When NH2 on GaAs(100)-(2×2) whose outermost layer consists of As-S pairs (intact molecule, surface coverage 0.78 nm^-2) is calculated with r²SCAN+rVV10 (remark: a bond of the surface opens), the shortest bond from adsorbate N to surface As is 1.85 Å and the largest change in N-H bond length on adsorption is -0.014 Å.